BiMoO₄F (No. 14); r2SCAN; elastic constant C11: 93.0 GPa; elastic constant C12: 53.4 GPa; elastic constant C13: 47.1 GPa; elastic constant C22: 98.6 GPa; elastic constant C23: 32.5 GPa; elastic constant C33: 110 GPa